Simulation summary

Q: What does r2SCAN meta-GGA give for the (001) surface of NaCuS2 (C2/m, #12)?
A: The work function Φ is 3.76 eV.